First-principles data

Formula, Space group, Case, Functional, Remark, Result
alpha-aluminium oxide, -, "Au(Al) center, charge +1, spin 1/2, about C1 symmetry, nucleus: O with 3 Al at 1.90 to 2.08 Å and 1 Au at 2.01 Å, 2.01 Å from the atom with the most spin", r2SCAN on HSE06 geometries, -, oxygen-17 quadrupole coupling constant (QCC) -6.59 MHz; Voronoi spin population of the atom 0.029 electrons
Zn replacing Hf near the interface of an amorphous HfO₂ layer on amorphous InGa₃Zn₂O₈, -, "1.0 Å from interface 1 into the amorphous HfO₂ layer, 5 O neighbours, Fermi level at the valence-band maximum of amorphous InGa₃Zn₂O₈, elemental references hcp Zn and hcp Hf", HSE, one site in one model; a hybrid's energy for a metal is a doubtful reference; not checked against measurements, "ΔEf, charge state +1 6.88 eV; ΔEf, charge state 0 8.44 eV; ΔEf, charge state -1 11.02 eV"
zirconium disilicide (ZrSi₂), #63, "vacancy-mediated rhenium diffusion, on Zr's site, paired with a Zr vacancy, axes c < a < b", RPBE on r2SCAN geometries, not checked against measurements, "Eb(solute–vacancy), with Eb > 0 for attraction 0.38 eV"
Ge(111) terminated with one H per outermost Ge atom, -, "etch step Cl(g) → Cl (on its neighbour Ge), with the surface's Ge-Ge parted (the first reaction of Cl• near the Ge-Ge back bond of (*Ge)GeCl3; once the site has reacted with 2 HCl), surface area of 1.25 nm² per cell", HSE06-D3(BJ)//r2SCAN+rVV10, not checked against measurements; its electronic state is in doubt; without the halogen atom's spin-orbit coupling, reaction energy with the separated reactants as the zero of energy -1.73 eV
tetragonal HfO₂ (P42/nmc) with cation sites 3.12% occupied by Ca and O sites 1.56% vacant for compensation and 3.12% vacant uncompensated, -, "fully relaxed Hf₃₁CaO₆₁ supercell, one special quasi-random structure", r2SCAN+rVV10, "the tetragonal cell is distorted, and is tetragonal only on average", average Z*_Born(Ca) 2.64 e; average Z*_Born(Hf) 5.10 e; average Z*_Born(O) -2.63 e
reaction Ru(Me-amd)2(CO)2* → Ru(CH3NC(CH3)NCH2)(Me-amd)(CO)2* + H* on Al-terminated RuAl(100) precovered with 1.9 CH3CH(CH2)CH3 per nm², -, "1.61 nm² cell, Me-amd: N,N'-dimethylacetamidinate", harmonic transition-state theory on RPBE//rev-vdW-DF2, "may be too fast, as any rise to the separated fragments isn't counted; the reactant is unbound in this method, so this means little", log10(kf/s⁻¹) at 200 °C 0.6; log10(kf/s⁻¹) at 300 °C 2.7; log10(kf/s⁻¹) at 400 °C 4.2
a free-standing (101) film of 4 cation layers cut from anatase (I41/amd) TiO2, -, "2×1 cell, with 1 × (3 O replaced by 2 N) on each face per 39 Å² cell", r2SCAN+rVV10, not checked against measurements; the k-mesh can miss a band edge, "electron affinity (EA) based on the bulk conduction band edge, averaged over the top and bottom surfaces 4.24 eV"
OH-terminated α-cristobalite SiO₂(101) bearing 4.9 single Si–OH groups per square nanometer, -, "W atom (in CH3Cl3W; bonded to C and 3 Cl, and to O of the surface) of the adsorbed product of the step O-WCl4* + AlMe3 → O-WMeCl3* + AlMe2Cl (earlier: WCl5 binds at O-H and loses Cl as HCl), 0.61 nm⁻² coverage", r2SCAN+rVV10, the product may have lower forms, tungsten–carbon bond length 2.08 angstrom; minimum bond distance r_min(W–Cl) 2.28 angstrom; longest W–Cl bond 2.36 angstrom; bond length between adsorbate W and surface O 1.85 angstrom; vertical distance above the highest heavy atom of the adsorbate-free surface 1.4 angstrom
rock-salt magnesia, -, "Fe(Mg) center, charge -1, spin 3/2, about D2h symmetry, nucleus: Fe with 6 O at 2.22 to 2.23 Å, part of the defect and with the most spin", HSE, "transition-metal guests' couplings missed their lab check; the orbital term is left out, and may be large", A_iso(⁵⁷Fe) -22.0 MHz; axial component T of the ⁵⁷Fe hyperfine tensor (A∥ = a_iso + 2T) -3.77 MHz
C-type yttrium(III) oxide, -, "Ca(Y)–Ca(Y) pair, charge -1, spin 1/2, on the Y site with 6 O at a mean 2.28 Å and the Y site with 6 O at a mean 2.28 Å, about C1 symmetry, nucleus: O with 3 Y at 2.24 to 2.27 Å and 1 Ca at 2.38 Å, 2.98 Å from the atom with the most spin", r2SCAN on HSE06 geometries, this charge is never the stable one, oxygen-17 quadrupole coupling constant (QCC) -1.72 MHz; Voronoi spin population of the atom 0.054 electrons
reaction Rh(acac)(cod)* → Rh(cyclo[CH2CH2CHCHCH2CHCHCH])(acac)* + H* on Rh(111) precovered with 5.1 O per nm², -, "1.57 nm² cell, acac: acetylacetonate, cod: 1,5-cyclooctadiene", harmonic transition-state theory on rev-vdW-DF2, "this method missed its lab check on clean surfaces' barriers; may be too fast, as any rise to the separated fragments isn't counted", log10(kf/s⁻¹) at 200 °C 4.3; log10(kf/s⁻¹) at 300 °C 5.7; log10(kf/s⁻¹) at 400 °C 6.7
IGZO (InGaZnO₄), #10, "Re(Ga) center, Ga and Zn ordered in rows, charge +1, spin 3/2, about C1 symmetry, nucleus: In with 6 O at 2.13 to 2.25 Å, 3.7 Å from the atom with the most spin", HSE, "the sign means little, as η is near 1", CQ(¹¹⁵In) -167 MHz; η 0.96
(1̄11)-oriented monoclinic HfO₂ with a bare surface, -, "band of the torsion of CH3 bonded to N (the 3rd highest in wavenumber of 3 such; one mode per cell) at the reacting site after the step SiMe2(NMe2)2 → SiMe2(NMe2)* + NMe2*, in-plane cell area of 1.3 nm²", r2SCAN+rVV10, "not checked against measurements; the product may have lower forms; less sure, as it couples to atoms that were held", per-cell infrared absorption intensity for light polarized normal to the surface 1.2 km/mol
amorphous InGaZnO₄ capped with amorphous SiO₂ (model no. 2), -, added Mg atom (bonded to 4 O at 1.93 to 2.02 Å; 4.1 Å into the amorphous InGaZnO4 from the interface) at Mg on Ga's site with added H (charge 0; 3.3 Å into the amorphous InGaZnO4 from the interface) in a stack, HSE06 ΔSCF, atoms' shifts narrowly missed their lab check; one small model of the interface, Mg 2p core-level binding energy referenced to the a-InGaZnO₄ VBM (calibrated against one experimental line) 47.11 eV
amorphous In-Ga-Zn-O (In:Ga:Zn = 2:1:2), -, "O atom (neighbours Ga at 1.81 Å (which has 4 O), Zn at 2.06 Å (3 O), In at 2.44 Å (6 O), In at 2.44 Å (6 O); 3.13 Å from the defect) at an O vacancy with one H 2.1 Å away (charge -1; as H on metal; the missing O was bonded to 3 In and 1 Zn; the metals nearest to the vacant site are Zn at 1.7 Å, In at 1.7 Å, In at 2.1 Å, In at 2.6 Å and Zn at 3.6 Å)", r²SCAN, "not checked against measurements; a learned potential made the glass; it may ionize in a larger cell; metals trap two of the electrons, and in HSE06 such forms are almost never as stable as charge +1; without the cell's charged background, about 0.2 eV higher per unit of positive charge; with the core hole its sign may differ", "initial-state O 1s core-level binding energy shift relative to the O average in the defect-free film 0.20 eV; ΔEB(O 1s, initial state) with respect to the same site in the defect-free cell 0.67 eV"
amorphous In-Ga-Zn-O (In:Ga:Zn = 2:3:1), -, "O atom (neighbours Ga at 1.83 Å (which has 4 O), Zn at 1.96 Å (4 O), In at 2.13 Å (6 O); 2.18 Å from the defect) at an O vacancy holding one H (charge +1; as H on metal; the missing O was bonded to 1 In, 2 Ga and 1 Zn; nearest metals Ga at 2.0 Å, Zn at 2.1 Å, In at 2.3 Å, Ga at 2.4 Å and Ga at 3.4 Å)", r2SCAN ΔSCF, "not checked against measurements; a learned potential made the glass; includes a lasting rearrangement of the glass; without the cell's charged background, about 0.2 eV higher per unit of positive charge", oxygen 1s core-level binding energy minus its mean value in the film without defects -0.30 eV
amorphous oxide of In and Zn in the atomic ratio 5:1, -, "O atom (bonded to 4 In; 3.30 Å from the defect) at an O vacancy (charge +2; the missing O was bonded to 4 In; nearest metals In at 2.1 Å, In at 2.4 Å, In at 2.6 Å, In at 3.1 Å and In at 3.1 Å)", r²SCAN, "not checked against measurements; a learned potential made the glass; without the cell's charged background, about 0.2 eV higher per unit of positive charge; with the core hole its sign may differ", "initial-state O 1s core-level binding energy shift relative to the O average in the defect-free film 0.44 eV; ΔEB(O 1s, initial state) with respect to the same site in the defect-free cell 0.12 eV"
the sublimation 1/2 Nb2(OiPr)8(OMe)2(s) → NbC13H31O5(g), -, "molecular crystal, space group P-1, 1 formula unit per primitive cell, hypothetical packing copied from the Ta analogue", rev-vdW-DF2, this method missed its lab check on differences between like compounds; this functional's sublimation energies depend on the pseudopotentials, static sublimation energy without vibrational contributions 142.7 kJ/mol; heat of sublimation at 298 K 138.8 kJ/mol
"SiH₃N(CH₃)₂* → N(CH₃)₂* + SiH₃* over CoSi(100) terminated by Co and Si, CO precoverage 3.4 nm⁻²", -, in-plane cell area 1.17 nm², optB88-vdW//rev-vdW-DF2, "the same calculation in rev-vdW-DF2 missed its lab check on clean surfaces' barriers; only an estimate, as no saddle converged; the clean surface's value is doubtful", "transition-state destabilization relative to the clean surface, both energies referenced to the gas (positive = less stable) 0.01 eV"
amorphous In-Ga-Zn-O (In:Ga:Zn = 1:4:1), -, "Ga atom (with a share of the trapped electrons; neighbours O at 1.88, 1.92 and 2.06 Å; nearest metal Ga at 2.47 Å; 1.7 Å from the defect) at an O vacancy holding one H (charge -1; as H on metal; the missing O was bonded to 2 Ga and 1 Zn; nearest metals Ga at 1.3 Å, Ga at 1.7 Å, Zn at 2.1 Å, Ga at 3.0 Å and Ga at 3.5 Å)", r²SCAN, "a learned potential made the glass; metals trap two of the electrons, and in HSE06 such forms are almost never as stable as charge +1", increase in s-electron count within the atomic sphere relative to the same atom without the defect 0.14
"Ge–Ge bond-breaking reaction of N(CH₃)₄⁺/OH⁻ with Ge(GeH₃)₃-GeH₃, a cluster model for germanium, in water", -, "3 more waters included explicitly, 1 mol dm⁻³ etchant with its components already associated, proceeds directly with no adduct", LC-ωPBE-D3(BJ)/SMD//B3LYP-D4, this method missed its lab check; ωB97M-V's barriers for Ge and SiGe are far above those from measured etch rates, "Δ‡G at 25 °C (greatest increase from the reactants or any preceding local minimum) 118.0 kJ/mol; log10 k (Eyring, per bond, k in s⁻¹, 25 °C, 1 M preassociated etchant) -7.9"
4H-silicon carbide, #186, "Be(Si)–Ge(Si) pair, 4H polytype, charge -1, spin 1/2, on the hexagonal site of Si and the hexagonal site of Si, about C1 symmetry, nucleus: Si with 4 C at 1.86 to 1.90 Å, 1.86 Å from the atom with the most spin", PBEsol on HSE06 geometries, -, Voronoi spin population of the atom 0.011 electrons
amorphous indium gallium zinc oxide (In:Ga:Zn = 2:2:1 in atomic ratio) with interstitial chlorine, -, "per-site values, averaged", r2SCAN + transition-state theory, a learned potential made the glass; not checked against measurements; a lower hop is often missed; one hop doesn't show how mobile it is, "log10 of the lowest-barrier hop rate per second, charge -1, Cl moving to another site, at 100 °C -6.4; log10 of the lowest-barrier hop rate per second, charge -1, Cl moving to another site, at 250 °C -1.0; log10 of the lowest-barrier hop rate per second, charge -1, Cl moving to another site, at 400 °C 2.0"
Mn-for-Al substitution at the (112̄0) 180° domain wall of wurtzite-structure AlN, -, "armchair polarity inversion boundary, -1 charge state, one defect for every 107 Å² of boundary", r2SCAN+rVV10, -, "smallest Mn bond length, most stable domain-wall configuration 2.05 angstrom; QB(Mn), lowest-energy site at the wall 1.29 e; magnetic moment of Mn (at its best place at the wall) 4.26 μB; shortest manganese bond in the energetically preferred domain 2.05 angstrom; Bader atomic charge of Mn in the domain where it is most stable 1.29 e; magnetic moment of Mn (in its preferred domain) 4.25 μB"
an interstitial N2 molecule in amorphous In2O3, -, mean over sites beside voids, HISS + transition-state theory with r2SCAN prefactors, a learned potential made the glass; not checked against measurements; a lower hop is often missed; one hop doesn't show how mobile it is, "log10 of the lowest-barrier hop rate per second for N₂ migration, charge 0, at 100 °C -7.7; log10 of the lowest-barrier hop rate per second for N₂ migration, charge 0, at 250 °C -1.9; log10 of the lowest-barrier hop rate per second for N₂ migration, charge 0, at 400 °C 1.3"
amorphous oxide of Ga and Zn in the atomic ratio 1:2, -, "Zn atom (neighbours O at 1.89, 1.90 and 1.99 Å; nearest metal Ga at 3.02 Å; 4.55 Å from the defect) at an O vacancy with one H 2.1 Å away (charge 0; as H on metal; the missing O was bonded to 1 Ga and 3 Zn; the metals nearest to the vacant site are Ga at 1.7 Å, Zn at 2.1 Å, Zn at 2.4 Å, Zn at 2.4 Å and Zn at 3.3 Å)", HSE06 on r2SCAN geometries, not checked against measurements; a learned potential made the glass; it may ionize in a larger cell; the isotropic part lacks core polarization; this form is never the stable one in HSE06, isotropic part of the ⁶⁷Zn hyperfine interaction 26.8 MHz; ⁶⁷Zn hyperfine tensor eigenvalue closest to zero 26.2 MHz; intermediate-magnitude principal value of the ⁶⁷Zn hyperfine tensor 26.5 MHz; principal ⁶⁷Zn hyperfine coupling constant of largest magnitude 27.6 MHz
aqueous hydrolysis of Ge(OH)₃-OH at the Ge–O linkage, -, "associative mechanism in pure water, 3 extra explicit H2O, alternative to the lowest-energy path found", r2SCAN-D4/SMD//B3LYP-D4, this method missed its lab check, Δ‡G at 25 °C (greatest increase from the reactants or any preceding local minimum) 44.5 kJ/mol
tetragonal MoSi₂(110) surface (Mo/Si-terminated) containing one S-on-Si point defect at a depth of 4.5 Å, -, -, rev-vdW-DF2, -, height of S relative to the top atomic plane of the clean surface -4.54 angstrom; shift of S from its lattice site 0.07 angstrom; distance between S and the closest Mo atom 2.49 angstrom; distance between S and the closest Si atom 2.65 angstrom; QTAIM charge of S -0.81 e; greatest distance moved by a host atom 0.11 angstrom
amorphous In-Zn oxide (In:Zn = 1:3), -, "Zn atom (bonded to 4 O; 3.94 Å from the defect) at interstitial H (charge -1; as H on metal; nearest metals Zn at 1.6 Å, Zn at 1.7 Å, In at 3.0 Å, Zn at 3.0 Å and In at 3.1 Å)", LAK on r2SCAN geometries, such values missed their lab check; a learned potential made the glass; the structure isn't a minimum in HSE06; usually not the lowest form at this charge, C_Q (e²qQ/h) of ⁶⁷Zn 17.8 MHz
W2C, P-31m, "dissolved Na, rich limits set by the pure elements or spontaneous vacancies, ignoring other compounds", PBEsol on r2SCAN geometries, not checked against measurements, "activation energy for interstitial diffusion at equilibrium under W-rich conditions, referenced to the most stable site 5.88 eV; activation energy for interstitial diffusion at equilibrium under C-rich conditions, referenced to the most stable site 5.99 eV"
gas-phase abstraction Ru(dmbd)(CO)3 + F → Ru(CH3C(CH2)C(CH2)CH2)(CO)3 + HF, -, "dmbd: 2,3-dimethylbutadiene", PW6B95-D3(BJ)//ωB97X-D3(BJ), the same calculation in ωB97M-V missed its lab check on transition metals' reaction enthalpies, enthalpy of reaction at 298 K -176.1 kJ/mol
amorphous In-Ga-Zn-O (In:Ga:Zn = 1:3:2), -, "O atom (bonded to 2 Ga and 1 Zn; 2.44 Å from the defect) at an O vacancy (charge 0; the missing O was bonded to 3 Ga; nearest metals Ga at 1.6 Å, Ga at 2.5 Å, Zn at 2.6 Å, Ga at 2.6 Å and Ga at 3.3 Å)", r²SCAN, not checked against measurements; a learned potential made the glass; with the core hole its sign may differ, "initial-state O 1s core-level binding energy shift relative to the O average in the defect-free film 0.00 eV; ΔEB(O 1s, initial state) with respect to the same site in the defect-free cell -0.13 eV"